Calculations on NiS4V2 (space group C2/m) with HISS (remark: doubtful: a missing or small moment may come from starting with too little spin, or none) yield a density of states within about 0.4 eV of the Fermi energy of 0.175 states/eV per atom.

Calculations on LiMgNaSe4Zr (space group P2/m) (-1.5% strain applied along the [100] axis) with GGA-PBEsol yield an effective mass of electrons of 0.39 m0.

With HSE, we obtain for AsIn6N5 (space group P31m) (-2.4% strain applied along the [11-20] axis) a calculated band gap Eg of 0.27 eV.

With GGA-PBEsol, we obtain for Cd2Hg2SSe3 (space group P3m1) (remark: without LO-TO splitting) a highest Γ-point phonon frequency of 265 1/cm.

With r²SCAN, we obtain for As7In8Sb (space group P-4m2) a cell parameter a of 8.728 Å, a unit-cell edge length c of 6.158 Å, a crystallographic density Dx of 5.538 g/cm³ and an avg. NN distance rNN of 2.656 Å.

Calculations on Fe3Ta2V (space group R-3m) (+4.5% (0001) biaxial strain) with GGA-PBEsol yield a lattice strain perpendicular to the (0001) planes of -4.298 %.

Calculations on Bi3Se4 (space group R-3m) (P = 0.5 GPa) with r2SCAN+D3(BJ) yield a calculated band gap Eg of 0.00 eV.

With r²SCAN, we obtain for IrZr (space group P4/mmm) a crystallographic density Dx of 13.30 g/cm³, an avg. NN distance rNN of 2.861 Å, a cell parameter a of 3.110 Å, a unit-cell edge length c of 3.659 Å and a ⟨d⟩ from the Zr site to its 12 NNs of 2.944 Å.

With PET-OMAD-S (machine-learned potential), we obtain for SrPtPb (space group P213) a cell volume per atom of 29.4 Å³ per atom.

With GGA-PBEsol, we obtain for Al5As3N7P (space group P3m1) (using the In3Al5N7P cell parameters) a density of states within about 0.4 eV of the Fermi energy of 0.147 states/eV per atom.

With GGA-PBEsol, we obtain for NiRu3 (space group Pmm2) a cell volume per atom of 12.7 Å³ per atom.

Calculations on Cu4Pd3 (space group Immm) with GGA-PBEsol yield a density of states within about 0.2 eV of the Fermi energy of 0.427 states/eV per atom.

With r²SCAN, we obtain for FeRhAl2 (space group P4/mmm) a bulk modulus K of 200 GPa.

Calculations on C2H4FNS (space group P-1) (P = 3 GPa) with CAM-B3LYP (remark: doubtful: the step to a band edge, which was taken from another method's bands, may not hold here) yield a calculated band gap Eg of 6.89 eV.

Calculations on CaINSr (space group P6_3mc) with r2SCAN+D3(BJ) yield a relative energy vs. the R-3m polymorph of -1.59 meV per atom.

With r2SCAN+D3(BJ), we obtain for NbRe2S4Se2 (space group P3m1) a crystallographic density Dx of 6.932 g/cm³, an avg. NN distance rNN of 2.454 Å, a cell parameter a of 3.330 Å, a unit-cell edge length c of 18.75 Å and a ⟨d⟩ from the Re site to its 6 NNs of 2.397 Å.

With HSE, we obtain for Sm2CrMoO8 (space group I-4m2) (remark: doubtful: the run may have ended in a false, metastable or unconverged electronic or spin state) a calculated band gap Eg of 0.00 eV.

With PET-OMat-S (machine-learned potential), we obtain for Ni9Si2Zn (space group P4/mmm) a cell volume per atom of 10.9 Å³ per atom.

With r²SCAN, we obtain for Co4Ga2NiRu (space group R-3m) a density of states within about 0.2 eV of the Fermi energy of 0.263 states/eV per atom, a spin polarisation of the electronic states near the Fermi level of 43.84 % and a maximum local spin moment of 1.607 μB.

With r²SCAN, we obtain for Cd3PbS3Se (space group R3m) a calculated direct gap Eg,dir of 1.355 eV.

With HSE, we obtain for TiMoN2 (space group R-3m) (remark: doubtful: it includes the strain energy of another functional's geometry) a heat of formation of -1.00 eV/atom.

Calculations on Sr2ScNbO6 (space group I4/m) (on the lattice of Sr2FeNbO6) with evGW0@r2SCAN yield a calculated band gap Eg of 5.23 eV.

Calculations on HgMg2Te4Zn (space group Pmm2) with AM05 yield a cell volume per atom of 32.6 Å³ per atom.

With GGA-PBEsol, we obtain for FeP4Ru (space group P2/m) (-1% (001) biaxial strain) a cell volume per atom of 13.1 Å³ per atom.